Calculated properties

With DFT (r2SCAN), we obtain for chalcopyrite MgSiAs2 (-3% biaxial strain in the (110) plane) a volume of 22.6 Å3/atom.
Calculations on Hf2TiRh (P4/mmm) with r2SCAN-L yield a volume of 18.4 Å3/atom.